Simulation summary

Calculations on SrY8 (space group Fmmm) with r2SCAN yield an E_f of 0.12 eV per atom.
With r2SCAN, we obtain for CdZnS2 (space group I-42d) a shear modulus of 24.8 GPa, a Young modulus of 66.5 GPa, a Poisson's ratio σ of 0.34, a density ρ of 4.51 g/cm^3, a bulk modulus of elasticity of 68.8 GPa and a universal anisotropic index of 1.1.
With r2SCAN, we obtain for Ca2Pt3Zn (space group R-3m) a n(Pt 5d) per atom summed over filled states of 9.3, a mean energy of the filled platinum 5d states measured from the Fermi level of -3.27 eV, a n(Zn 3d) per atom summed over filled states of 10 and a mean energy of the filled zinc 3d states measured from the Fermi level of -7.41 eV.
With r2SCAN, we obtain for Mg2Ag3Ga2 (space group Immm) an average Bader volume of Mg of 6.5 Å³, an average Bader volume of Ag of 23.1 Å³ and an average Bader volume of Ga of 21.8 Å³.
Calculations on La2Pt2Sn (space group P4/mbm) with r2SCAN yield a plasma energy of 3.75 eV, an rms band velocity at the Fermi level of 5.56 ×10⁵ m/s, an electrical resistivity times electron MFP of 20.4 ×10⁻¹⁶ Ω m², a lowest plasma frequency ωp of 3.32 eV, a maximum Drude plasma frequency of 4.50 eV and an electrical resistivity times electron mean free path (ρ·λ) for transport along the best axis of 15.3 ×10⁻¹⁶ Ω m².
Calculations on Sc8C3OSe4 (space group R-3m) with r2SCAN (remark: metallic, and in good metals electrons carry most of the heat) yield a bulk-to-shear modulus ratio of 1.41, a compressional wave velocity of 7.10 km/s, a shear sound velocity of 4.29 km/s, a vm of 4.74 km/s, a Debye temperature of 560 K and a minimum lattice thermal conductivity κ_min of 1.4 W/mK.
Calculations on Zr4TaRu5 (space group P4/mmm) with r2SCAN yield an imaginary part of the interband dielectric function at 0.5 eV of 56, an imaginary part of the interband dielectric function at 0.75 eV of 41, an imaginary part of the interband dielectric function at 1 eV of 28, an imaginary part of the interband dielectric function at 1.25 eV of 24, an imaginary part of the interband dielectric function at 1.5 eV of 23 and an imaginary part of the interband dielectric function at 2 eV of 22.
With r2SCAN, we obtain for RhSb3 (space group Im-3) an average Bader volume of Rh of 19.9 Å³ and an average Bader volume of Sb of 26.7 Å³.
With r2SCAN, we obtain for ZrRhPdAl (space group I-4m2) a real part of the dielectric function at 633 nm of 8.0 and an ε2 at 633 nm of 22.
With r2SCAN, we obtain for Zr6RuIr (space group I4/mmm) an E_f of -0.39 eV per atom.
Calculations on La2Pd2GeAs (space group P-6m2) with r2SCAN yield a mean net atomic charge of La from Bader analysis of 1.64 e, a mean net atomic charge of Pd from Bader analysis of -0.79 e, a mean net atomic charge of Ge from Bader analysis of -0.76 e and a mean net atomic charge of As from Bader analysis of -0.96 e.
With HSE06, we obtain for MgCd2PuO6 (space group R3) a calculated band-gap energy of 2.67 eV.
Calculations on TaVRh2 (space group P4/mmm) with r2SCAN yield a worst-axis resistivity scaling figure of merit ρ0 × λ of 23.7 ×10⁻¹⁶ Ω m².
With r2SCAN, we obtain for Mg8IrPd2 (space group Immm) a width of the hyperbolic frequency range of 0.00 eV and an average imaginary part of the interband relative permittivity (800–2500 nm) of 36.
Calculations on ordered Ag2Te0.5Se2.5 (space group I4/m) with r2SCAN yield a worst-axis resistivity scaling figure of merit ρ0 × λ of 22.8 ×10⁻¹⁶ Ω m².
With r2SCAN, we obtain for La4FeAl (space group P-1) an average volume per atom of 30.1 A^3/atom.
Calculations on NbBeSi (space group Pnma) with r2SCAN yield a worst-axis resistivity scaling figure of merit ρ0 × λ of 22.9 ×10⁻¹⁶ Ω m².
Calculations on SrPbI4 (space group P2/m) with r²SCAN+rVV10 yield an E_f of -1.33 eV per atom.
With r²SCAN shifted to the HSE06 gap, we obtain for MgScO(BO3) (space group Pmc21) a direct absorption onset at α = 1 μm⁻¹ of 6.36 eV, a calculated blueshift of the absorption onset from the bandgap of 1.06 eV, a direct absorption onset at α = 10 μm⁻¹ of 6.59 eV, a direct absorption coefficient at 589 nm of 0.00 per μm and a limiting efficiency of a 0.5-micrometre-thick solar cell based on the direct absorption spectrum of 0.0 %.
With r2SCAN, we obtain for Ta3RhBe8 (space group P3m1) a n(Ta 5d) per atom summed over filled states of 3.9, a mean energy of the filled tantalum 5d states measured from the Fermi level of -2.29 eV, a n(Rh 4d) per atom summed over filled states of 8.0 and a mean energy of the filled rhodium 4d states measured from the Fermi level of -3.67 eV.
Calculations on BaScIrO6 (space group P312) with r2SCAN yield a closest Ir–O contact distance of 1.90 Å, a closest Sc–O contact distance of 2.09 Å and a closest Ba–O contact distance of 2.69 Å.
With HSE06, we obtain for Rb2USb3O12 (space group R-3m) a calculated band-gap energy of 0.06 eV.
Calculations on C26H22Bi2Br6S4 (space group P-1) with r²SCAN+rVV10 yield a me* at 19° from a of 0.60 mₑ, an electron effective mass along a direction 8° from [1−1−1] of 2.8 mₑ and an electron effective mass along a direction 23° from [1−11] of 17 mₑ.
Calculations on KAgBr4 (space group C2/c) with r²SCAN+rVV10 yield a mean net atomic charge of K from Bader analysis of 0.87 e, a mean net atomic charge of Ag from Bader analysis of 0.68 e and a mean net atomic charge of Br from Bader analysis of -0.39 e.
Calculations on Ra2EuBiO6 (space group R-3) with r2SCAN yield a mean net atomic charge of Ra from Bader analysis of 1.62 e, a mean net atomic charge of Eu from Bader analysis of 2.06 e, a mean net atomic charge of Bi from Bader analysis of 2.57 e and a mean net atomic charge of O from Bader analysis of -1.31 e.
With r²SCAN+rVV10, we obtain for C9H14CdN3NaO10 (space group P-1) a me* of 13.00 mₑ.
Calculations on Rb2NaAmCl6 (space group C2/m) with r²SCAN+rVV10 yield a n(Rb 4p) per atom summed over filled states of 6.0, a DOS-weighted average of E − E_VBM over occupied Rb 4p states of -9.99 eV, a n(Am 6d) per atom summed over filled states of 1.9, a n(Am 5f) per atom summed over filled states of 6.2, a DOS-weighted average of E − E_VBM over occupied Am 5f states of -0.65 eV and a n(Cl 3p) per atom summed over filled states of 5.6.
With r2SCAN, we obtain for Sc3InS (space group Pm-3m) a C11 of 205 GPa, a C12 of 19.7 GPa and a C44 of 34.4 GPa.
Calculations on Ti3Au4Al (space group I4/mmm) with r2SCAN yield a n(Ti 3d) per atom summed over filled states of 2.9, a mean energy of the filled titanium 3d states measured from the Fermi level of -1.86 eV, a n(Au 5d) per atom summed over filled states of 9.6, a mean energy of the filled gold 5d states measured from the Fermi level of -5.40 eV, a n(Al 3p) per atom summed over filled states of 2.7 and a mean energy of the filled aluminum 3p states measured from the Fermi level of -4.15 eV.
With r2SCAN, we obtain for La5YAg6 (space group Cmmm) an average volume per atom of 27.1 A^3/atom.
With r2SCAN, we obtain for SrIr2Sb2 (space group P21/m) a n(Ir 5d) per atom summed over filled states of 8.3, a mean energy of the filled iridium 5d states measured from the Fermi level of -2.71 eV, a n(Sb 5s) per atom summed over filled states of 1.6, a mean energy of the filled antimony 5s states measured from the Fermi level of -10.26 eV, a n(Sb 5p) per atom summed over filled states of 3.5 and a mean energy of the filled antimony 5p states measured from the Fermi level of -4.09 eV.
With r²SCAN + spin-orbit coupling, we obtain for Ca2LaAgTe4 (space group P2/m) a r²SCAN energy gap with spin-orbit interaction of 0.88 eV.